Calculated properties

crystal	symmetry	system	functional	remark	result
Lu3Zn4Si2	P-62m	-	PET-OMAD-S (machine-learned potential)	-	polycrystalline shear modulus in the Voigt-Reuss-Hill approximation 57.57 GPa; isotropic Young's modulus in the Voigt–Reuss–Hill (VRH) scheme 142.9 GPa; stiffness matrix element C11 151.7 GPa; stiffness matrix element C12 52.30 GPa; stiffness matrix element C13 65.35 GPa; stiffness matrix element C33 159.2 GPa
monoclinic TiSeS4	P2/m	biaxial ε∥ = -1.2%, (100) plane	r²SCAN	-	optical transition energy (median) 2.387 eV
trigonal Ru2CaBa3Se9	P-3m1	-	r²SCAN	-	volume per atom 27 A^3/atom
rhombohedral InPd3NiSc	R3m	at the lattice parameters of GdNiPd3In	r²SCAN	-	density of electronic states g(E) within roughly 0.2 eV on either side of the Fermi level 0.619 states/eV per atom
monoclinic ScYLi2Te4	P2/m	-	DFT-LDA	-	formation energy per atom -1.3 eV atom⁻¹
rhombohedral SnCd4S4Te	R3m	-	rev-vdW-DF2	doubtful	density of electronic states g(E) within roughly 0.2 eV on either side of the Fermi level 0.149 states/eV per atom
hexagonal Cu2Rh3Ba	P6/mmm	-	DFT-LDA	-	volume per atom 16 A^3/atom
tetragonal Zr4N2O5	I4cm	biaxial ε∥ = -2%, (110) plane	r²SCAN	-	perpendicular strain ε⊥ along the (110) normal 1.697 %
monoclinic Nb4Zr	C2/m	-	GGA-PBEsol	-	bulk modulus 156 GPa
hexagonal Al3CuNiPtZr3	P-6	-	GGA-PBEsol	-	formation energy per atom -0.7 eV atom⁻¹
trigonal Ga2Zn2YNa	P-3m1	-	GGA-PBEsol	-	formation energy per atom -0.3 eV atom⁻¹
monoclinic As4S2TeSeCl4	Cm	-	rev-vdW-DF2	doubtful: it relaxed to a cell whose proportions differ from the given one's by over 8%	hole eff. mass (directional harmonic avg.) 1.135 m0
orthorhombic Au4HfScSi2	Amm2	-	r²SCAN	-	Debye temperature ΘD from the average sound velocity 244.6 K
CH7N7O4	Pc	at 3 GPa	SCAN+rVV10	doubtful: the cell isn't fully relaxed	calculated band gap Eg 1.8 eV
Pd2AuTl	Pm-3m	-	r²SCAN	doubtful	total energy with respect to the Fm-3m-ordered phase 38.71 meV/atom
rhombohedral Pb3Ba	R-3m	biaxial ε∥ = +1.6%, (0001) plane	r²SCAN	-	perpendicular strain ε⊥ along the (0001) normal -0.913 %
rhombohedral TiBi2SrO6	R3	at a pressure of 6 GPa	r²SCAN	-	hole eff. mass (directional harmonic avg.) 2.605 m0
tetragonal Ga2CuAuLa	P4/nmm	biaxial ε∥ = +1%, (001) plane	r²SCAN	-	density of electronic states g(E) within roughly 0.2 eV on either side of the Fermi level 0.539 states/eV per atom; half-trace of the in-plane stress tensor (compression negative) 1.188 GPa
orthorhombic Ni5PdFe3Mn	Pmm2	-	PBEsol+SOC	-	density of electronic states g(E) within roughly 0.2 eV on either side of the Fermi level 1.024 states/eV per atom; maximum atom-resolved spin moment 2.714 μ_B; largest single-atom μ_orb (magnitude) 0.055 μ_B
rhombohedral Sn4CuAu2	R-3m	-	PET-OMAD-S (machine-learned potential)	-	bulk modulus 76 GPa
Sn2Zn2SeTe3	R-3m	-	PET-OMAD-S (machine-learned potential)	-	stiffness matrix element C44 28.32 GPa; Poisson's ratio from the Hill-averaged bulk and shear moduli 0.332; polycrystalline longitudinal sound velocity 3.446 km/s; isotropic aggregate VS 1.728 km/s; Debye temperature ΘD from the average sound velocity 196.9 K
orthorhombic ZnSr2PSb	Cmc21	at a pressure of 4 GPa	GGA-PBEsol	doubtful: the gap is so narrow that the bands may be crossed or inverted	calculated minimum vertical band gap 0.219 eV
trigonal Sn2PbSr3O9	P-3m1	-	MACE-MPA-0 (machine-learned potential)	-	lowest optical-branch frequency at the BZ center (negative for an imaginary mode) -151.2 1/cm
tetragonal ZrInN2	P4/mmm	-	WC	-	density of electronic states g(E) within roughly 0.4 eV on either side of the Fermi level 0.291 states/eV per atom